First-principles data

At the HSE06@PBE level, a two-dimensional crystal of Al₅GaTe₂Se₄ (remark: doubtful) shows an IP of 6.10 eV.